Calculated properties

crystal, symmetry, case, functional, remark, substitutional energy [eV]
GaAl5As4Sb2, #1, "Si(Al) defect (site 3 of 5), 1 out of 10", PBEsol, -, 1.6
CaMgF4, P4/mmm, "Ag substituting for Ca, 1 in 4", MACE-MPA-0 (machine-learned potential), -, 8.3
ScAl3C3, #194, "Sn(Al) defect (4-fold site), 1 out of 24", PET-MAD-S 1.6+D3(BJ) (machine-learned potential), -, 2.2
ordered Ge0.75Si0.25, #31, "Ga(Si) defect, 1 out of 8", PBE+D3(BJ), doubtful: it includes the strain energy of another functional's geometry, 0.1
Mg2CdZnS4, #160, "P(S) defect (next to 1 Mg and 3 Zn), 1 out of 16", r2SCAN, -, 2.7
Zr2GeSiO8, #82, "Ta(Zr) defect (site 1 of 2), 1 out of 4", PBEsol, -, 3.4
TaWMo2Se8, #156, "Sb(Se) defect (site 5 of 8), 1 out of 24", PET-MAD-S 1.6 (machine-learned potential), doubtful: it includes the strain energy of another functional's geometry, 2.1
Na2MoO4, I41/amd, "F substituting for O, 1 in 16", PBEsol, -, 0.8
Mo4S3Se2Te3, #8, "I(Te) defect (site 3 of 3), 1 out of 6", r2SCAN+rVV10, doubtful: it includes the strain energy of another functional's geometry, 0.7
Mg5ZnO6, P2/m, "Al substituting for Zn, 1 in 4", MACE-MPA-0 (machine-learned potential), -, -1.3
D022 VAl3, #139, "In(Al) defect (site 1 of 2), 1 out of 27", PET-MAD-S 1.6 (machine-learned potential), -, 1.4
SrHfSb2Te2, P4mm, "In substituting for Sb, 1 in 8", PET-OMat-S+D3(BJ) (machine-learned potential), -, 0.4
Al6As5Sb, #156, "Ge(As) defect (site 2 of 5), 1 out of 20", PBE+D3(BJ), doubtful: it includes the strain energy of another functional's geometry, 1.4
ZrSnSe4, #10, "I(Se) defect (next to 2 Sn and 1 Zr), 1 out of 16", PBE+D3(BJ), -, -0.7
ordered Hf0.5Zr0.5O2, #119, "Sc(Hf) defect, 1 out of 5", MACE-MPA-0 (machine-learned potential), -, 1.6
YSi2NbO8, #82, "P(O) defect (site 1 of 2), 1 out of 16", PBEsol, -, 6.7
η2-AlCu, -, "In(Al) defect (next to 5 Al and 6 Cu), 1 out of 15", PET-OMat-S (machine-learned potential), -, 0.6
ordered Hf0.6Zr0.4Se2, #164, "P(Se) defect (site 1 of 5), 1 out of 30", r2SCAN, doubtful: it includes the strain energy of another functional's geometry, 2.3
ordered Sn0.5Si0.5C, #160, "Pb(Si) defect, 1 out of 7", PBE, -, 2.6
Hf3ZrS8, P-3m1, "Ta substituting for Hf (site 1 of 2), 1 in 9", SevenNet-0 (machine-learned potential), doubtful: it includes the strain energy of another functional's geometry, 1.9
NaAlTe2, Amm2, "As substituting for Te (4-fold site), 1 in 18", SevenNet-l3i5 (machine-learned potential), doubtful: it includes the strain energy of another functional's geometry, 0.2
BaZrP2O8, P-3m1, "Si substituting for P, 1 in 6", PBEsol, -, 1.5
ordered W0.5Mo0.5Te2, #187, "I(Te) defect (next to 3 W), biaxial ε∥ = +1% on (0001), doping level 1/16", LDA, doubtful: it includes the strain energy of another functional's geometry, 0.6
ordered In0.2Ga0.8N, #82, "C(N) defect (next to 4 Ga), 1 out of 15", SevenNet-l3i5+D3(BJ) (machine-learned potential), -, 2.7